Calculated properties

r²SCAN predicts that tetragonal AlZn2 in P4/mmm has a cell volume per atom of 15 Å³ per atom.
r²SCAN gives ScZrW2MoC5 in Pm a magnetic moment per atom of 0.0 μ_B/atom.
r²SCAN gives tetragonal BiScO3 (bismuth scandate) in I4/m a mass density of 6.46 g/cm3 and a cohesive energy per atom of 5.46 eV per atom.
HSE06, as a correction to r²SCAN+rVV10 gives the (10-12) trigonal Ac2MgN4Si surface in P3121 a HSE06 E_vac − E_VBM at the most stable surface of 3.83 eV and an electron affinity (EA) from the HSE06 hybrid functional of 0.77 eV.
r²SCAN+rVV10 predicts that tetragonal Na2Se4TiZn in I-42m has a cell volume per atom of 23 Å³ per atom.
r²SCAN predicts that the (111) orthorhombic Mo3NiPt2 surface in Cmmm has a workfunction of 4.3 eV.
HSE06 gives triclinic O32Sb2Sn23Sr7 in P1 a cell volume per atom of 19 Å³ per atom.
band alignment (HSE06, as a correction to r²SCAN) predicts that the (12-1) face of monoclinic HfZrO4 (HZO) in P21/c (against: InP) has a HSE06 CBO vs. InP of 1.51 eV, an Ev(InP) − Ev at the HSE06 level of 2.63 eV and a limiting energy barrier from InP at the lowest-energy facet with the HSE06 hybrid functional of 1.51 eV.
r²SCAN predicts that tetragonal Al10Co8Li5Na in P4mm has a largest site-resolved magnetic moment of 0.75 μB, a saturation magnetisation μ_0M_s of 0.00 T, a Fermi-level spin polarization magnitude of 0.00 % and a FM stabilisation energy against the most favourable competing order of -8 meV per magnetic atom.
r²SCAN gives the (10-10) surface of ZrN in P63/mmc a surface energy of 2.1 J/m2.
r²SCAN+rVV10 gives trigonal CClFY2 in P321 a cell volume per atom of 19 Å³ per atom.
r²SCAN predicts that the (101) surface of V2WS4 in P-1 has a surface energy of 0.4 J/m2.
r²SCAN gives tetragonal Ru3Y5 in I4/mcm a magnetic moment per atom of 0.0 μ_B/atom.
r²SCAN gives tetragonal BeCu2S4Si in I-42m a calculated band-gap energy of 1.9 eV.
HSE06 predicts that monoclinic La11Nb4O28Tl in Pm has a cell volume per atom of 15 Å³ per atom.
r²SCAN predicts that the (112) triclinic AlGaNdO6Y surface in P-1 has a surface energy of 1.5 J/m2.